Computed values

When K2AgVTe4 [Fddd] is calculated with PET-OMat-S+D3(BJ) (machine-learned potential), the V/N is 32 Å^3/atom.